Computed values

We ran DFT-r2SCAN on an added argon atom in amorphous MoN (in one cell, at the most stable site, with nearby atoms Mo 2.82, Mo 2.86, N 2.92, N 2.96, N 3.10, N 3.21, N 3.23, Mo 3.31, Mo 3.35, Mo 3.39, Mo 3.43 Å away) (remark: a most stable site has a host atom moved to another place, and a lower one may have been missed; a learned potential made the glass) and found that its frequency of the lowest of three localized Ar vibrations with the host held fixed is 77 1/cm, its frequency of the second-lowest of the three argon vibrational modes with the host held fixed is 144 1/cm and its Ar vibrational frequency (frozen host, highest of three modes) is 207 1/cm.